Formula & Symmetry & Method & Remark & Result \\
\hline
tetragonal WCuBa$_{2}$O$_{6}$ & I4/mmm, No. 139 & r2SCAN meta-GGA & - & maximum local magnetic moment 0.68 μ_B; saturation magnetisation μ_0M_s 0.00 T; ferromagnetic stabilization energy relative to the lowest competing magnetic order -33 meV per magnetic atom \\
cubic GaCo$_{4}$Fe$_{3}$ & Im-3m, No. 229 & GGA-PBE & - & maximum local magnetic moment 2.82 μ_B; saturation magnetisation μ_0M_s 1.79 T; Fermi-level spin polarization magnitude 22 %; ferromagnetic stabilization energy relative to the lowest competing magnetic order 136 meV per magnetic atom \\
hexagonal CuLiO$_{2}$ & P6$_{3}$mc, No. 186 & r2SCAN meta-GGA & - & maximum local magnetic moment 1.00 μ_B; saturation magnetisation μ_0M_s 0.00 T; ferromagnetic stabilization energy relative to the lowest competing magnetic order -7.6 meV per magnetic atom \\
tetragonal ZnIr$_{4}$FeTi$_{2}$ & P4/mmm, No. 123 & r2SCAN meta-GGA & - & maximum local magnetic moment 3.43 μ_B; saturation magnetisation μ_0M_s 0.46 T; Fermi-level spin polarization magnitude 45 %; ferromagnetic stabilization energy relative to the lowest competing magnetic order 18 meV per magnetic atom \\
CrSn2NbO6 & R3 & r2SCAN+rVV10 & - & maximum local magnetic moment 2.36 μ_B; saturation magnetisation μ_0M_s 0.00 T; ferromagnetic stabilization energy relative to the lowest competing magnetic order -3 meV per magnetic atom \\
rhombohedral Tc$_{2}$Li$_{3}$O$_{8}$ & R-3m, No. 166 & GGA-PBE & - & maximum local magnetic moment 0.21 μ_B; saturation magnetisation μ_0M_s 0.07 T; Fermi-level spin polarization magnitude 98 %; ferromagnetic stabilization energy relative to the lowest competing magnetic order 3 meV per magnetic atom \\
SrTcCoSi2 & P4/nmm & r2SCAN meta-GGA & the magnetic order is undecided & maximum local magnetic moment 0.74 μ_B; saturation magnetisation μ_0M_s 0.06 T; Fermi-level spin polarization magnitude 1 %; ferromagnetic stabilization energy relative to the lowest competing magnetic order -0.2 meV per magnetic atom \\
K8Ni2Mo3O16 & P1 & r2SCAN+U & the magnetic order is undecided & maximum local magnetic moment 0.83 μ_B; saturation magnetisation μ_0M_s 0.04 T; ferromagnetic stabilization energy relative to the lowest competing magnetic order 0.0 meV per magnetic atom \\